DFT results

[HSE06 on r²SCAN+rVV10 geometries] polar orthorhombic (Pca21) HfO₂ with Ba on 3.12% of the cation sites and compensating vacancies on 1.56% of the O sites, (111) film, +2% biaxial strain, Hf₃₁BaO₆₃ SQS cell, homogeneous polarization switching via the tetragonal phase (remark: not checked against measurements; the tetragonal structure is no minimum here, so the path may pass by others): ferroelectric switching barrier = 56.7 meV per formula unit
[optB88-vdW//rev-vdW-DF2] the reaction Mo(EtCp)2* → Mo(cyclo[C(CH2CH2)CHCHCHCH])(EtCp)* + H* on Mo(110) (remark: this method puts whole depositions too far uphill): surface reaction energy ΔE, each adsorbate in its own cell = -0.25 eV